Calculated properties

* LiAsF6 (R-3): PBEsol static dielectric constant 5.7
* Cd6As3Bi (R-3m): MACE-MPA-0 (machine-learned potential) bulk modulus 34 GPa
* CdSnO3 (R32): PBEsol elastic constant C33 203.8 GPa, elastic constant C44 48.77 GPa, Poisson's ratio (Hill average) 0.356, longitudinal speed of sound in a polycrystal 5.505 km/s, transverse speed of sound in a polycrystal 2.605 km/s, elastic Debye temperature 372.3 K; vs measured: CdSnO3 (perovskite structure, Pnma): longitudinal speed of sound = 6.33 km/s (polycrystal), transverse speed of sound = 3.38 km/s (polycrystal)
* Nb2Se5 (I4/mmm): SevenNet-0 (machine-learned potential) lowest optical phonon at the zone centre (negative if imaginary) -64.05 cm⁻¹
* TiHfSiGe (Pmmm): PBEsol (remark: without LO-TO splitting) highest zone-center phonon frequency 314 cm-1
* Zn2SiO4 phase II, +1.2% uniaxial strain along [001]: PBEsol mean transverse strain -0.500 %
* Al2Y5LaO12 (Cm), +3.38% shear strain between [001] and [010]: r²SCAN energy relative to the unstrained cell 2.807 meV/atom, shear stress 1.962 GPa
* FePt2Ni9 (P4/mmm), -1% uniaxial strain along [001]: PET-OMat-S (machine-learned potential) volume 11.7 Å³/atom
* LuYSe2F2 (R-3m), +0.8% biaxial strain in the (0001) plane: PBE strain normal to the (0001) plane -0.368 %
* Ti3Nb (Amm2): rev-vdW-DF2 (remark: doubtful: it relaxed to a cell whose proportions differ from the given one's by over 8%) density of states within about 0.2 eV of the Fermi level 1.739 states/eV per atom, mean Fermi velocity 2.488 10⁵ m/s, energy relative to the Pm-3m structure -43.54 meV/atom
* CrWGe2Si2 (Amm2): PBEsol (remark: doubtful) density of states within about 0.2 eV of the Fermi level 0.183 states/eV per atom
* FeZr6Te2 (P-62m): RPBE formation energy -0.51 eV/atom
* Sn2ZnCdO6 (R3): PBEsol volume 12.2 Å³/atom
* Ge5Si3C4 (Pm): PET-OMat-S (machine-learned potential) volume 14.9 Å³/atom
* GaInN2 (Pna21): PET-OMAD-S (machine-learned potential) energy relative to the P-6m2 structure -287.5 meV/atom
* MgGeN2 (P3m1), +0.8% uniaxial strain along [0001]: PBE (remark: doubtful) shortest distance from Ge to its first shell of neighbours 1.788 Å, longest distance from Ge to its first shell of neighbours 1.788 Å